Q: What does PBEsol give for Zr2VO5(PO4) (space group Aem2)?
A: The density ρ is 3.75 g/cm^3.

Q: What does r²SCAN give for calcium titanium nitride (Ca4TiN4) (space group P-1)?
A: The density ρ is 3.11 g/cm^3, the energy relative to competing phases is -51 meV atom⁻¹ and the atomisation energy per atom is 4.93 eV atom⁻¹.

Task: estimate the r2SCAN+rVV10 result for lutetium ruthenium telluride (Lu7Ru2Te2) (space group Imm2).
Answer: density ρ 10.40 g/cm^3, energy relative to competing phases -19 meV atom⁻¹, atomisation energy per atom 5.36 eV atom⁻¹ and total DOS at the Fermi energy 0.48 per eV per atom

Q: What does r²SCAN give for Cu2SbS4 (space group P-3m1)?
A: The density ρ is 4.50 g/cm^3, the atomisation energy per atom is 3.42 eV atom⁻¹ and the total DOS at the Fermi energy is 0.414 per eV per atom.

Task: estimate the r²SCAN result for titanium aluminum nitride (Ti3AlN) (space group Pm-3m).
Answer: density ρ 4.41 g/cm^3, atomisation energy per atom 5.52 eV atom⁻¹ and total DOS at the Fermi energy 0.776 per eV per atom

Task: estimate the r2SCAN+rVV10 result for TiO(SeO4) (space group P2_12_12_1).
Answer: density ρ 3.54 g/cm^3, energy relative to competing phases 33 meV atom⁻¹ and atomisation energy per atom 4.90 eV atom⁻¹

Task: estimate the PBEsol result for lutetium ruthenium iridium boride (LuRuIr2B4) (space group P2_1/m).
Answer: density ρ 13.58 g/cm^3 and total DOS at the Fermi energy 0.21 per eV per atom

Q: What does r²SCAN give for CuSbF6 (space group R-3)?
A: The density ρ is 4.17 g/cm^3, the energy relative to competing phases is 58 meV atom⁻¹ and the atomisation energy per atom is 3.64 eV atom⁻¹.

Q: What does r²SCAN give for Zr2TiMoSb2 (space group P-4m2)?
A: The density ρ is 7.82 g/cm^3, the atomisation energy per atom is 5.06 eV atom⁻¹ and the total DOS at the Fermi energy is 0.54 per eV per atom.

Q: What does PBEsol give for BaCdSbP (space group P4/nmm)?
A: The density ρ is 6.13 g/cm^3 and the total DOS at the Fermi energy is 0.10 per eV per atom.

Task: estimate the r²SCAN result for CaGa2SiO6 (space group P-1).
Answer: density ρ 4.50 g/cm^3, energy relative to competing phases 12 meV atom⁻¹ and atomisation energy per atom 5.63 eV atom⁻¹

Task: estimate the r2SCAN+D4 result for alpha-iodic acid.
Answer: density ρ 4.55 g/cm^3 and energy relative to competing phases 3 meV atom⁻¹
As measured, it has a density of 4.629 g/cm³ (273 K).

Q: What does r2SCAN+U give for Li9Cr2F15 (space group C2/m)?
A: The density ρ is 3.07 g/cm^3 and the energy relative to competing phases is 31 meV atom⁻¹.

Task: estimate the PBEsol result for ScZrPt2 (space group P-3m1).
Answer: density ρ 12.23 g/cm^3 and total DOS at the Fermi energy 0.76 per eV per atom

Q: What does r²SCAN give for L12 Pd3Au (space group Pm-3m)?
A: The density ρ is 13.76 g/cm^3, the energy relative to competing phases is 0 meV atom⁻¹, the atomisation energy per atom is 3.99 eV atom⁻¹ and the total DOS at the Fermi energy is 1.03 per eV per atom.

Q: What does r²SCAN give for sodium magnesium oxide (Na2MgO2) (space group Pnma)?
A: The density ρ is 2.66 g/cm^3, the energy relative to competing phases is 71 meV atom⁻¹ and the atomisation energy per atom is 3.84 eV atom⁻¹.

Q: What does r²SCAN give for K2PdH3 (space group Immm)?
A: The density ρ is 3.07 g/cm^3, the atomisation energy per atom is 2.43 eV atom⁻¹ and the total DOS at the Fermi energy is 0.136 per eV per atom.

Q: What does vdW-DF-cx give for 1T-platinum ditelluride?
A: The density ρ is 10.18 g/cm^3 and the total DOS at the Fermi energy is 0.46 per eV per atom.
In experiments on it, the density is 10.16 g/cm³ (moncheite).

Task: estimate the r²SCAN result for CsPoF5 (space group P4mm).
Answer: density ρ 4.35 g/cm^3 and atomisation energy per atom 3.58 eV atom⁻¹

Task: estimate the PBEsol result for LiPd2H (space group I4/mmm).
Answer: density ρ 8.58 g/cm^3 and total DOS at the Fermi energy 0.33 per eV per atom

Task: estimate the r²SCAN result for YNi2Ge2 (space group I4/mmm).
Answer: density ρ 7.34 g/cm^3, energy relative to competing phases -46 meV atom⁻¹, atomisation energy per atom 4.95 eV atom⁻¹ and total DOS at the Fermi energy 0.61 per eV per atom

Q: What does PBEsol give for LiAu3 intermetallic (space group I4/mmm)?
A: The density ρ is 15.53 g/cm^3 and the total DOS at the Fermi energy is 0.22 per eV per atom.

Q: What does r2SCAN+rVV10 give for HeHg2SbF6 (space group P-1)?
A: The density ρ is 6.50 g/cm^3, the atomisation energy per atom is 2.77 eV atom⁻¹ and the total DOS at the Fermi energy is 0.039 per eV per atom.

Q: What does r²SCAN give for KCu3S2 (space group C2/m)?
A: The density ρ is 4.58 g/cm^3, the energy relative to competing phases is 23 meV atom⁻¹ and the atomisation energy per atom is 3.65 eV atom⁻¹.
Measurements on KCu3S2 (C2/m) find a density of 4.46 g/cm³ (CsAg3S2 type, X-ray density, X-ray diffraction).